Computed values

cubic cobalt monosilicide (P2₁3), free-standing 1.32 nm diameter [111] nanowire, 98-atom Co₄₉Si₄₉ repeat unit by DFT (r2SCAN) (remark: not checked against measurements; magnetic here, unlike the bulk, perhaps spuriously) => excess energy with respect to bulk at 0 K 0.503 eV/atom, excess energy per unit nominal surface area at 0 K 2.52 J m-2
orthorhombic palladium monosilicide (Pnma), free-standing 0.45 nm diameter [100] nanowire, 6-atom Pd₃Si₃ repeat unit by PBEsol on rescaled r²SCAN geometries (remark: not checked against measurements; partly reconstructed from the ideal cut) => excess energy with respect to bulk at 0 K 1.466 eV/atom, excess energy per unit nominal surface area at 0 K 1.81 J m-2
trigonal Al₃Pd₂ (P3̄m1), free-standing 1.2 nm diameter [2-1-10] nanowire, 30-atom Al₁₈Pd₁₂ repeat unit by PBEsol on rescaled r²SCAN geometries (remark: not checked against measurements) => excess energy with respect to bulk at 0 K 0.629 eV/atom, excess energy per unit nominal surface area at 0 K 1.91 J m-2
orthorhombic zirconium disilicide (Cmcm), free-standing 0.84 nm diameter [001] nanowire, 12-atom Zr₄Si₈ repeat unit by DFT (r2SCAN) (remark: not checked against measurements; magnetic here, unlike the bulk, perhaps spuriously) => excess energy with respect to bulk at 0 K 1.002 eV/atom, excess energy per unit nominal surface area at 0 K 2.00 J m-2
OsAl (Pm-3m), free-standing 0.81 nm diameter [111] nanowire, 20 atoms per repeat, as Al10Os10 by RPBE on rescaled r²SCAN geometries (remark: not checked against measurements; partly reconstructed from the ideal cut) => excess energy with respect to bulk at 0 K 1.001 eV/atom, excess energy per unit nominal surface area at 0 K 2.36 J m-2